formula	symmetry	theory	result
Zr2CuZn16	R3m	DFT (r2SCAN)	average interband contribution to Im(ε) in the 800–2500 nm range 39
La$_6$NiBi$_2$	P$\bar{6}$2m	r2SCAN+rVV10	elastic stiffness C11 73.1 GPa; elastic stiffness C12 35.1 GPa; elastic stiffness C13 32.3 GPa; elastic stiffness C33 61.2 GPa; elastic stiffness C44 25.3 GPa
AgMg5S6	C2/m	DFT (r2SCAN)	ε$_1$ at 633 nm 2.7; dielectric loss factor ε″ at 633 nm wavelength 1.7
Y$_3$ScC$_2$	C2/m	r2SCAN+rVV10	elastic stiffness C44 32.1 GPa; elastic stiffness C55 56.5 GPa; elastic stiffness C66 41.7 GPa; elastic stiffness C15 -0.9 GPa; elastic stiffness C25 -14.7 GPa; elastic stiffness C35 -24.6 GPa
YNiAl$_4$Ge$_2$	R$\bar{3}$m	DFT (r2SCAN)	formation energy per atom -0.56 eV/atom
La2Pt9Al	Cmmm	DFT (r2SCAN)	Pt–Al nearest-neighbor distance 2.62 Å; Pt–Pt nearest-neighbor distance 2.67 Å; La–Pt nearest-neighbor distance 3.09 Å
Mg3Pd3In	R-3m	DFT (r2SCAN)	bare intraband plasma frequency ħω_p 5.60 eV; lowest unscreened intraband plasma energy over electric-field directions 5.48 eV; negative of the ratio of the real to the imaginary part of the permittivity at 633 nm 2.2; solar-weighted absorptance of an optically thick sample 26 %; luminous transmittance of a 10 nm thick film 52 %; hyperbolic bandwidth 0.00 eV
Ti$_4$WIr	P$\bar{3}$m1	DFT (r2SCAN)	absorption cross section per unit volume of a small sphere in water from 400 to 700 nm 12 μm²/μm³; absorption cross section per unit volume of a small sphere in water from 700 to 1350 nm 3.8 μm²/μm³
NbPd$_2$Se$_3$	P2$_1$/m	r2SCAN+rVV10	ε$_1$ at 633 nm 8.7; dielectric loss factor ε″ at 633 nm wavelength 11
Cs$_3$Ce$_2$ZrS$_6$	C2/m	r2SCAN+rVV10	net magnetic moment μ 0.00 μB/atom
Mg$_8$Ag	I4/mmm	DFT (r2SCAN)	hyperbolic bandwidth 0.00 eV; average interband contribution to Im(ε) in the 800–2500 nm range 51
La$_3$Pt$_4$Au$_2$	C2/m	DFT (r2SCAN)	mean La Bader volume 20.6 Å3; mean Pt Bader volume 24.6 Å3; mean Au Bader volume 24.2 Å3
Co$_2$TiSn	P6$_3$/mmc	DFT (r2SCAN)	density of states at the Fermi level with spin-orbit coupling 0.20 per eV per atom
LaCr$_4$C$_4$	I4/m	DFT (r2SCAN)	largest magnetic moment from the spin density integrated over an atomic sphere 1.43 μB; energy of the lowest competing magnetic order relative to the lowest altermagnetic order -78 meV per magnetic atom
C54 titanium disilicide	Fddd	DFT (r2SCAN)	CIELAB lightness L* 75; redness (a*) -1; yellowness (b*) 3; CIELAB chroma C* 4
LaVF$_6$	Fm$\bar{3}$m	r2SCAN+U	formation energy per atom -3.77 eV/atom